DFT results

- HfZr2Au6 (C2/m): r2SCAN quadrupole coupling size (Zr) 16.6 MHz, highest NQR line (Zr) 4.98 MHz
- LaPd4CuSb2 (R-3m): r2SCAN quadrupole coupling size (Cu) 0.660 MHz, highest NQR line (Cu) 0.330 MHz, field gradient Vzz (Sb) -2.80 ×10²¹ V/m², field gradient's asymmetry (Sb) 0.00, quadrupole coupling size (Sb) 36.7 MHz, highest NQR line (Sb) 11.0 MHz